Calculated properties

- La2FeAlO6 (R-3), ion: O, by: vacancy, directions: 3: a search for hops corrected in HSE06 (with a learned potential, which alone relaxed some or all structures) (remark: here with no correction for the supercell's size) migration barrier for O by vacancies in all three directions, by HSE06 0.54 eV
- rhombohedral Zn₃BeTe₄ (R3m): hybrid DFT (HSE06) calculated least direct gap 2.66 eV
- monoclinic Cs₃TlW₂S₈ (Pc): HSE06+D3 volume 30.6 Å³ per atom
- orthorhombic Er₈Os₅Cu₃ (Pmm2), V_Os×: DFT (r2SCAN) (remark: 4f moments left out) change of the net moment by a vacancy 0.00 μB
- PrNiRhAs2 (P4/nmm): DFT (r2SCAN) density 8.65 g/cm³, energy above competing phases -5 meV/atom, states at Fermi level 0.26 per eV per atom
- hexagonal MgMoN₂ (P6₃/mmc): hybrid DFT (HSE06) calculated least direct gap 2.66 eV, calculated band gap with spin-orbit coupling 1.51 eV
- monoclinic Ba₃SrSi₂ (P2₁/m), (1 0 0) facet: DFT (r2SCAN) adsorption energy of whole NH3 in r2SCAN -0.58 eV
- tetragonal Ta₉S (P4/nmm): DFT (r2SCAN) net moment 0.00 μB per atom